Calculated properties

With B3LYP, we obtain for GeS2 (Ibam) a theoretical E_gap of 3.17 eV. Experiment gives GeS2 (amorphous) an optical gap of 3.2 eV (298 K, approximate). Calculations on face-centered cubic Sc with DFT (PBE) yield a DOS within ~0.4 eV of EF of 1.874 states/eV per atom, a Voigt–Reuss–Hill shear modulus of 21.62 GPa, an E_Hill of 57.02 GPa, an elastic tensor component C11 of 70.08 GPa, an elastic tensor component C12 of 43.53 GPa and an elastic tensor component C44 of 29.98 GPa. When Sc (P63/mmc) is measured, the shear modulus is 29.4 GPa (298 K) and the Young's modulus is 79 GPa. With DFT-LDA, we obtain for Se2TaTe2W (P3m1) (at a (0001) biaxial strain of +2%) a DOS within ~0.4 eV of EF of 0.419 states/eV per atom. With vdW-DF-cx, we obtain for HfZrO4 (I41/a) a theoretical E_gap of 4.21 eV.